DFT results

Compound & System & Theory & Hirshfeld charge on the P atom [e] & Hirshfeld charge on each lone H on the central P [e] & Hirshfeld charge on the bis(trimethylsilyl)amido ligand [e] & Hirshfeld spin population on the P atom & Hirshfeld spin population on each lone H on the central P & Hirshfeld spin population on the bis(trimethylsilyl)amido ligand \\
\hline
gaseous PH2(hmds)⁺ & doublet, cation of: (bis(trimethylsilyl)amino)phosphine & ωB97X-D3(BJ) & 0.40 & 0.06 & 0.48 & 0.51 & 0.05 & 0.39 \\